First-principles data

- pristine AlN(10-10), surface N atom (bonded to 3 Al, and to In of the adsorbate; level with the adsorbate-free surface's top heavy atom; one of 2 alike) beside intact adsorbed InMe3, θ = 1.08 nm⁻²: PBEsol ΔSCF on r2SCAN+rVV10 geometries (remark: its lab check passed, but had no case like this; partly dissociated, with a bond stretched by over 18%; at best metastable, as a reacted form is lower) N 1s BE (vs. E_vac of the adsorbate-free surface, one-point calibration to experiment) 401.43 eV, N 1s BE shift from the substrate signal 0.08 eV
- bare (010) surface of NiSi (space group Pnma, b < a and b < c), N atom (bonded to N, and to Ni of the surface) of intact adsorbed N2, θ = 0.89 nm⁻²: r2SCAN ΔSCF on r2SCAN+rVV10 geometries (remark: its lab check passed, but had no case like this; the thin slab distorts; the surface is metastable, as it has a lower form) nitrogen 1s electron binding energy below the Fermi level after calibration against a single experimental peak 400.70 eV
- (0001) surface of β-Si3N4 with NH2 and NH coverages of 6.0 and 6.0 nm⁻², surface N atom (bonded to 2 H and Si, and to Hf of the adsorbate; donating an H bond to N; 0.1 Å above the adsorbate-free surface's top heavy atom; one of 3 alike) beside the adsorbed product of the step Hf-N-H* + AlCl3 → Hf-N-AlCl2* + HCl (earlier: HfCl4 binds at N-H and loses Cl as HCl, then NH3 replaces the grafted group's Cl with NH2, releasing HCl (three times)), θ = 0.67 nm⁻²: PBEsol ΔSCF on r2SCAN+rVV10 geometries (remark: its lab check passed, but had no case like this; the product may have lower forms) N 1s BE (vs. E_vac of the adsorbate-free surface, one-point calibration to experiment) 402.20 eV, N 1s BE shift from the substrate signal 1.65 eV
- a-SiO2 with OH coverage of 4.1 nm⁻², N atom (in C11H24HfN3; bonded to H, 2 C and Hf; donating an H bond to O) of reacted HfCp(NMe2)3 (turned into C11H24HfN3 (with H from the slab, on O)), θ = 0.69 nm⁻²: PBEsol ΔSCF on r2SCAN+rVV10 geometries (remark: its lab check passed, but had no case like this; one small patch, and a learned potential made the glass; the surface is metastable, as it has a lower form; other products may be lower) N 1s BE (vs. E_vac of the adsorbate-free surface, one-point calibration to experiment) 405.07 eV
- bare monoclinic HfO2(-111), N atom (in C2H6N; bonded to 2 C, and to Hf of the surface) of the adsorbed product of the step Hf(NMe2)4 → Hf(NMe2)3* + NMe2*, coverage 0.76 per nm²: HSE06 ΔSCF on r2SCAN+rVV10 geometries (remark: its lab check passed, but had no case like this; the product may have lower forms) N 1s BE (vs. E_vac of the adsorbate-free surface, one-point calibration to experiment) 402.07 eV
- bare TiN(100), surface N atom (bonded to 6 Ti; 2.2 Å below the surface's top heavy atom; one of 13 alike): PBEsol ΔSCF on r2SCAN+rVV10 geometries (remark: its lab check passed, but had no case like this) nitrogen 1s electron binding energy below the Fermi level after calibration against a single experimental peak 397.66 eV, N 1s BE shift from the substrate signal 0.22 eV
- Mo(110) slab with a p(2×1) array of O adatoms in threefold-coordinated hollows (½ monolayer), N atom (in N2; bonded to N, and to Mo of the surface) of reacted N2O (split into N2 (on Mo) and O (on Mo)), θ = 0.89 nm⁻²: RPBE ΔSCF on r2SCAN+rVV10 geometries (remark: other products may be lower) nitrogen 1s electron binding energy below the Fermi level after calibration against a single experimental peak 400.05 eV
- amorphous HfO2 sandwiched between TiN(001) electrodes with 5.2 additional O atoms/nm², N atom (bonded to 5 Ti at 2.06 to 2.15 Å; 3.1 Å from the defect's centre; in the electrode's outer plane) at F on O's site (1.9 Å into the amorphous HfO2 from the electrode's outer plane) in a stack: LAK ΔSCF on r2SCAN geometries (remark: atoms' shifts narrowly missed their lab check; one small model of the interface; the stack has a lower, rebuilt form) N 1s CEBE (zero at E_F, scale calibrated to one measured line) 396.55 eV, ΔE_B(N 1s) relative to the electrode-interior average without the defect -0.69 eV